At the r2SCAN+U level, NaPuO3 (space group Pnma) shows a calculated minimum direct band gap of 0.89 eV and a calculated E_gap with SO coupling of 0.81 eV.
At the r2SCAN level, Remeika phase Ca3Rh4Sn13 shows an elastic stiffness constant C11 of 138 GPa, an elastic stiffness constant C12 of 50.5 GPa and an elastic stiffness constant C44 of 22.3 GPa. Experimentally, it has a C11 of 139.1 GPa (ternary stannide, 200 K), a C12 of 73.3 GPa (ternary stannide, 200 K) and a C44 of 18.6 GPa (ternary stannide, 200 K).